{"formula": "hydroxylated α-cristobalite SiO₂(101) (single silanols, 4.9 OH/nm²)", "case": "band of the O-H stretch of hydrogen-bonded OH bonded to Hf and Si (one mode per cell) at the reacting site after the step O-HfCl3* + H2 → O-HfHCl2* + HCl (earlier: HfCl4 binds at O-H and loses Cl as HCl), cell covering 1.6 square nanometres", "xc": "r2SCAN+rVV10", "remark": "the product may have lower forms", "average interatomic distance in the bonds that stretch [Å]": 0.977, "interatomic force constant along the bond axis, from the Cartesian Hessian [eV/Å²]": 43.2, "hydrogen-bonded H···O separation [Å]": 2.16}
{"formula": "a-Si₃N₄ surface (4.3 NH₂ nm⁻², 4.3 NH nm⁻²)", "case": "band of the antisymmetric N-H stretch of NH2 bonded to Si (the lower in wavenumber of 2 such; one mode per cell) at the reacting site before the step N-H* + Hf(NMe2)4 → N-Hf(NMe2)3* + HNMe2, cell covering 1.2 square nanometres", "xc": "r2SCAN+rVV10", "remark": "one small patch, and a learned potential made the glass", "average interatomic distance in the bonds that stretch [Å]": 1.014, "interatomic force constant along the bond axis, from the Cartesian Hessian [eV/Å²]": 41.2}